ThSi2-type YSi2, (110) biaxial strain, ε∥ = +1%, ε⊥ = 0
functional: r2SCAN
mean NN distance: 2.595 angstrom
shortest Si–X distance (X in the first shell): 2.362 angstrom
longest Si–X distance (X = first-shell neighbor): 2.416 angstrom